## trigonal Li2CaO2 (#164)
r2SCAN meta-GGA results
self-trapping energy EST of a hole: 0.41 eV
depth of the hole polaron level: 1.64 eV

## monoclinic In(SO4)(OH) (#9)
r2SCAN meta-GGA results
self-trapping energy EST of a hole: 1.04 eV
depth of the hole polaron level: 2.69 eV